First-principles data

| crystal | system | method | remark | result |
|---|---|---|---|---|
| gas-phase electron-impact dissociative ionization e + WCl$_3$(OH) → WCl$_3$⁺ + OH + 2e | - | PBE0-D3(BJ)//ωB97X-D3(BJ) | not checked against measurements; a ground state's spin is unsure | thermochemical threshold energy at 0 K 12.31 eV |
| perovskite BaTiO3 with 2 Ga for Ti and 1 O vacancy in 8 formula units | lowest arrangement found, stress-free, space group P4mm | r2SCAN+rVV10 | not checked against measurements | largest displacement of O from its ideal site 0.12 Å |
| the reaction Ta(CH3)2(NH2)Cl2* + H* → Ta(CH3)(NH2)Cl2* + CH4* on N-terminated ε-TaN(10-11) | - | r2SCAN+rVV10//rev-vdW-DF2 | the same calculation in rev-vdW-DF2 missed its lab check | activation barrier from the separately adsorbed reactants 1.48 eV |
| CH$_3$N* dissociation to CH$_3$* + N* at the (10$\bar{1}$1) surface of ruthenium | - | rev-vdW-DF2 | - | C-N distance in the transition state (breaking bond) 2.04 Å; magnitude of the transition state's imaginary frequency (rigid slab) 576 cm-1; net Bader charge on the adsorbate in the transition state -0.80 e; zero-point correction to the forward barrier -0.14 eV |